Calculated properties

Crystal & Space group & System & Method & Remark & Result \\
\hline
(0001) face of beta-Si3N4 bearing 6.0 fluorine atoms and 6.0 NH groups per square nanometer & - & etch step (*N)2(*NH)SiF + HF(g) → (*N)(*NH)SiF2 + *NH (HF breaking the Si-N back bond (to *N)), cell area 1.50 nm² & HSE06-D3(BJ)//r2SCAN+rVV10 with a CCSD(T) cluster correction & r2SCAN+rVV10 missed its lab check on barriers & activation barrier (from the adsorbed state) 1.29 eV; transition-state energy (relative to the separated reactants) 1.16 eV \\
silicon(IV) oxide (11-20) surface & P3121 & α-quartz structure, 17.2 Å slab, relaxed in the 1×1 cell, a corrugated cut whose sides interlock by 1.41 Å, with O outermost on both sides, on one of the slab's two faces, for the Si atom 1.20 Å below the outermost atom & r²SCAN & may depend on the slab's thickness; the slab may have begun to change phase, so it may depend on the thickness; the clean faces are a reconstruction, which may need heat to form & outward displacement from the bulk site -0.49 Å; lateral displacement from the bulk site 1.01 Å; Bader charge 3.22 e; shortest Si-O distance 1.595 Å \\